{"formula": "As6 O12 W1", "sg": "R-3, no. 148", "xc": "r²SCAN", "calculated band gap [eV]": 2.68}
{"formula": "Ag32 F40 In1 Li7", "sg": "P-4, no. 81", "xc": "HSE", "calculated band gap [eV]": 0.00}